Calculated properties

clean copper (111) surface, dicobalt hexacarbonyl tert-butylacetylene adsorbed on a full inhibitor layer of aniline (bound by aniline → C6H6N* + ½ H2; 5.4 per nm²), less one molecule per cell,, 1.48 nm² cell
functional: r²SCAN+rVV10
shortest carbon–hydrogen distance, from the molecule to an inhibitor: 2.68 Å
height of the precursor's Co relative to the undisturbed layer's topmost non-H atom: 3.8 Å
adsorbate net charge from Bader analysis: -0.03 e

(2×1) oxygen-covered W(110) surface (½ ML in threefold sites), tricarbonyl(trimethylenemethane)ruthenium adsorbed on a full inhibitor layer of aniline (bound by aniline → C6H6N* + ½ H2; 3.5 per nm²), 1.70 nm² cell
functional: r²SCAN+rVV10
shortest carbon–hydrogen distance, from the molecule to an inhibitor: 2.64 Å
height of the precursor's Ru relative to the undisturbed layer's topmost non-H atom: 3.5 Å
adsorbate net charge from Bader analysis: -0.01 e